First-principles data

Compound; Symmetry; System; Theory; ΔEf [eV]
ordered In₀.₆Al₀.₄P₀.₆As₀.₄; Cm; neutral missing In atom (v(In)) (site 2 of 3), 30-atom cell, from the pure elements; PET-OMat-S (machine-learned potential); 2.63
ordered Hf₀.₅Zr₀.₅O₂; Pmmn; neutral missing O atom (v(O)) (site 2 of 4), 48-atom cell, from the pure elements; MACE-MPA-0 (machine-learned potential); 4.30